Calculated properties

Task: estimate the r²SCAN result for La2PtAlSi2 in Imm2, orthorhombic.
Answer: density of states within about 0.2 eV of the Fermi energy 0.540 states/eV per atom

Q: What does DFT-LDA give for ZrGeO4 in P-4m2, tetragonal?
A: The calculated bandgap energy is 1.0 eV.

Task: estimate the rSCAN result for a two-dimensional crystal of ordered TlCl0.5I0.5 (+6% biaxial strain in its plane) (remark: doubtful).
Answer: EA 2.8 eV

Task: estimate the GGA-PBEsol result for InHgO in Cmme, orthorhombic (at 9 GPa).
Answer: lattice parameter a 6.720 Å, unit-cell parameter b 9.594 Å, unit cell dimension c 3.225 Å, ρ_calc 10.59 g cm⁻³ and mean nearest-neighbour distance 2.247 Å